hexagonal YAlGe in P6_3/mmc was studied in r²SCAN, where its magnetization M equals 0.00 Bohr magnetons per atom.
Within r²SCAN, hexagonal Li2Cu3Al in P6_3/mmc is found to have a ΔH_f of -0.12 eV/atom.
a (010)-oriented orthorhombic Nb2I5Br surface in Pmmn was studied in r2SCAN+rVV10, where its surface energy per unit area equals 0.13 J m-2.
Within scattering in proportion to the density of states in r2SCAN with spin-orbit coupling, monoclinic AuSbTe in C2/c (temperature: 600, doping: 19) is found to have a Seebeck coefficient α at 600 K for 10¹⁹ cm⁻³ electron doping with relaxation time τ ∝ 1/DOS of -223 μV/K and a p-type Seebeck coefficient S (10¹⁹ cm⁻³, 600 K, DOS-proportional scattering) of -133 μV/K.
hexagonal Sc3B4S in P-6m2 was studied in r²SCAN, where its theoretical bandgap equals 0.00 eV.
trigonal Mg9Ni8O18 in P321 was studied in r2SCAN+U, where its density equals 4.96 g/cm3 and its decomposition energy (negative if stable) equals 43 meV per atom.
Within a learned potential, on a structure that the potential relaxed and DFT didn't, trigonal Pr2HfAs2F4 in P-3m1 is found to have an equilibrium volume V_0 from ML force field relaxation only (no DFT relaxation) of 16.78 Å^3/atom, a ΔE_f with both energy and relaxation from an ML potential instead of DFT of -3.089 eV/atom and an energy relative to competing phases from a machine-learning potential, on a geometry optimized with the potential but not with DFT of 45 meV per atom.
tetragonal CsCu4S3 in P4/mmm was studied in optB86b-vdW, where its ΔH_f equals -0.47 eV/atom.
orthorhombic ZnGa2GeN4 in Pmc2_1 was studied in r²SCAN, where its lattice thermal conductivity along the a axis at room temperature from the Boltzmann transport equation with r2SCAN equals 72.71 W/mK, its b-axis lattice thermal conductivity at room temperature from the Boltzmann transport equation with r2SCAN equals 73.01 W/mK, its phonon thermal conductivity along the c axis at room temperature from r2SCAN Boltzmann transport calculations equals 73.18 W/mK, its phonon mean free path at which the normalized cumulative κ_L reaches 0.5 (BTE with r2SCAN, T = 300 K) equals 436.4 nm, its isotopically pure average lattice thermal conductivity at room temperature (r2SCAN, BTE) equals 78.88 W/mK and its four-phonon contribution to the total scattering rate of heat-carrying phonons at room temperature (BTE, r2SCAN) equals 3.3 %.
monoclinic SbB3O6 in C2 was studied in G0W0 with spin-orbit coupling, where its theoretical bandgap equals 6.53 eV.
Within Boltzmann equation in PET-MAD, on a structure that the potential relaxed and DFT didn't, with Tl's mass set to 87.6, monoclinic TlSr2LaHf4O12 in Pm (temperature: 300, mass of: Tl, mass: 87.6) is found to have a wave-like tunneling fraction of κ_L at room temperature from the Boltzmann transport equation with a machine learning potential and one element's atomic mass altered of 25.53 %, a proportion of heat-carrying phonon scattering due to 4-phonon interactions at room temperature (Peierls-Boltzmann equation, machine-learning force field, one element assigned a different mass) of 5.6 %, a mean free path above which phonons carry half of the heat at room temperature (Boltzmann transport equation, machine-learned potential, altered mass for one element) of 6.6 nm, a phonon BTE thermal conductivity in the a direction at room temperature from an ML potential with a modified mass for one atomic species of 2.72 W/mK, a MLIP-based phonon thermal conductivity in the b direction at room temperature from Boltzmann transport theory with one element's mass artificially altered of 2.43 W/mK and a c-axis lattice thermal conductivity κ_l at room temperature from Boltzmann transport with a machine-learning force field (MLFF) and a modified mass for one atomic species of 2.62 W/mK.
Within Boltzmann equation in the hybrid HSE06, with Sc's mass set to 91.2, rhombohedral Sc3GaZr3O12 in R3 (temperature: 300, mass of: Sc, mass: 91.2) is found to have an off-diagonal share of the phonon thermal conductivity at room temperature in an HSE06 BTE calculation with the mass of one atomic species changed of 22.75 %, a 4ph share of the total scattering rate of heat-carrying phonons at room temperature (HSE06 phonon BTE, mass substitution on one element) of 16.3 %, a 50% heat accumulation mean free path Λ_50 at room temperature from the Boltzmann transport equation (HSE06, mass substitution on one element) of 29.9 nm, a lattice thermal conductivity along the a axis at room temperature from the Boltzmann transport equation using HSE06, with the mass of one element altered of 3.19 W/mK, a κ_ph,b (300 K, HSE06 BTE, modified mass for one atomic species) of 3.19 W/mK and a lattice thermal conductivity along the c axis at room temperature (BTE, HSE06) with the atomic mass of one element altered of 3.85 W/mK.